Computed values

We ran r2SCAN+rVV10 on InScPt2Te5 [P-3m1] and found that its calculated density is 8.41 g cm⁻³, its formation energy with respect to competing phases is 21 meV/atom, its cohesion energy is 4.23 eV atom⁻¹ and its DOS at the Fermi level is 0.21 per eV per atom. When GeV2S7 [P-1] is calculated with r2SCAN+rVV10 (remark: the magnetic order is undecided), the total magnetic moment per atom is 0.00 μB per atom. When SrFeO4B [Pnma] is calculated with HSE06, the average altermagnetic spin splitting (HSE06) is 0.027 eV. When BiRuO4 [P21] is calculated with r2SCAN, the shear modulus is 62 GPa and the E is 160 GPa. When RhBaF5 [P21/c] (without spin polarization) is calculated with r2SCAN, the calculated density is 5.57 g cm⁻³ and the cohesion energy is 4.59 eV atom⁻¹. When WTiTh2N6 [R3] is calculated with r2SCAN, the volume per atom is 12.7 Å3/atom. When MnNiLa2O6 [R32] is calculated with r2SCAN+U, the ΔHf is -2.81 eV atom⁻¹. When Sr2HfO3 [Immm] is calculated with r2SCAN, the calculated band-gap energy is 0.00 eV.